Simulation summary

With DFT (r2SCAN), we obtain for ZrCuSiAs-type LaMnAsO (P4/nmm, tetragonal) a formation energy of -2.20 eV atom⁻¹. With r2SCAN+rVV10, we obtain for Cu2InAlSe2S2 (P1) a volume of 21.1 Å³/atom. Calculations on Ca8Ta11NbO38 (P2) with r2SCANh yield a volume of 13.6 Å³/atom. Calculations on Ba2CaOsO6 (Fm-3m) with DFT (r2SCAN) yield a max. atomic moment of 0.90 Bohr magnetons, a μ$_{0M}$ of 0.16 T, a modulus of the electron spin polarization P(E$_F$) of 100 % and an energy advantage of parallel spin alignment over the best alternative arrangement of 7 meV per magnetic atom. Calculations on Rh2O3(II)-type In$_2$O$_3$ with the study of doping limits (r2SCAN, against HSE06's band edges) yield an n-type Fermi-level limit below E$_C$ of -2.15 eV, a lowest Fermi level attainable by p-type doping, referenced to the VBM of 1.22 eV and a doping limit (lesser of n-type and p-type) of -2.15 eV. Calculations on perovskite NaSbO$_3$ (Pnma, orthorhombic) with DFT (r2SCAN) yield a shear elastic modulus of 107 GPa and a Young modulus of 259 GPa. Calculations on a W substitutional on Zr (WZr) in ferroelectric orthorhombic ZrO$_2$ with r2SCAN, against HSE06's band edges yield a depth of the donor charge transition level from the CBM of 2.09 eV, an E$_A$ − E$_V$ of 4.66 eV and a distance of the deepest charge transition level from the closer band edge of 2.37 eV. Calculations on a (1 0 0) slab of Hf$_4$BN$_3$ (Pm-3m, cubic) with DFT (r2SCAN) (remark: on the Hf2BN side of (100), next to B and Hf) yield a r2SCAN activation energy for N$_2$ dissociation from the gas phase of 1.03 eV and a r²SCAN co-adsorption energy of adjacent N$_2$ fragments of -2.85 eV. With r2SCAN+rVV10, we obtain for Pb$_2$Sn$_2$SbP$_2$ (R-3m, rhombohedral) a volume of 26.3 Å³/atom. Calculations on intermetallic Sc$_3$Ni$_6$Pb$_5$ (Immm, orthorhombic) with DFT (r2SCAN) yield a formation energy of -0.17 eV atom⁻¹. With r2SCAN+rVV10, we obtain for CoNbO$_4$ (cobalt niobium oxide) (I4$_1$md, tetragonal) a mass per unit volume of 5.89 g/cc, a formation energy ΔE$_{cp}$ relative to the most competing phases of 66 meV/atom and an atomisation energy per atom of 6.08 eV atom⁻¹. With r2SCAN+rVV10, against HSE06's band edges, we obtain for interstitial Al (Al$_{\mathrm{i}}$) in PtS$_2$ (platinum sulfide) (P-3m1, trigonal) (remark: relaxed again to a c axis 8% longer than its try's) a depth of the donor charge transition level from the CBM of 0.04 eV and a distance of the deepest charge transition level from the closer band edge of 0.60 eV.